Within DFT-PBEsol, InCrV2O8 [C2/m] (-2% biaxial strain in the (001) plane) is found to have a longest V–X distance (X = first-shell neighbor) of 1.769 Å and a perpendicular strain ε⊥ along the (001) normal of 1.624 %.

VScSi₂ [Pmc2₁] (under uniaxial strain of +3% in the [001] direction) was studied in DFT-PBEsol, where its longest V–X distance (X = first-shell neighbor) equals 2.770 Å and its ⟨ε⊥⟩ equals -0.845 %.

Within DFT-PBEsol, V₃Al₃N₈ [Pm] (under biaxial strain of +1.5% in the (100) plane) is found to have a longest V–X distance (X = first-shell neighbor) of 2.197 Å and a perpendicular strain ε⊥ along the (100) normal of -1.313 %.

VHf₂S₆ [C2/m] (under biaxial strain of +2.4% in the (010) plane) was studied in PBE+D3(BJ), where its longest V–X distance (X = first-shell neighbor) equals 2.419 Å and its perpendicular strain ε⊥ along the (010) normal equals -0.546 %.

TaVO₄ [Cmmm] (under uniaxial strain of -1.2% in the [001] direction) was studied in DFT-PBE, where its longest V–X distance (X = first-shell neighbor) equals 2.052 Å and its ⟨ε⊥⟩ equals 0.365 %.

VW₃Ta₂C₆ [Cm] (under biaxial strain of -1% in the (010) plane) was studied in DFT-r2SCAN, where its longest V–X distance (X = first-shell neighbor) equals 2.211 Å and its perpendicular strain ε⊥ along the (010) normal equals 0.370 %.

Within DFT-r2SCAN, TiVSi2 [Pmm2] (-1.2% biaxial strain in the (010) plane) is found to have a longest V–X distance (X = first-shell neighbor) of 2.864 Å and a perpendicular strain ε⊥ along the (010) normal of 1.253 %.

VTiO₄ [Pnc2] (under biaxial strain of -2.4% in the (100) plane) was studied in DFT-PBEsol, where its longest V–X distance (X = first-shell neighbor) equals 1.954 Å and its perpendicular strain ε⊥ along the (100) normal equals 2.110 %.

Within DFT-r2SCAN, NbHf₂VC₄ [Pmmm] (under biaxial strain of -1% in the (001) plane) is found to have a longest V–X distance (X = first-shell neighbor) of 2.217 Å and a perpendicular strain ε⊥ along the (001) normal of 0.542 %.

SnVS₄ [P2/m] (under biaxial strain of -1.5% in the (100) plane) was studied in PBE+D3(BJ), where its longest V–X distance (X = first-shell neighbor) equals 2.388 Å and its perpendicular strain ε⊥ along the (100) normal equals 1.575 %.

VTa₃O₁₀ [Amm2] was studied in DFT-PBE, where its longest V–X distance (X = first-shell neighbor) equals 1.958 Å.

MnVNP [Cc] (+0.8% biaxial strain in the (001) plane) was studied in DFT-PBEsol, where its longest V–X distance (X = first-shell neighbor) equals 2.090 Å and its perpendicular strain ε⊥ along the (001) normal equals -0.798 %.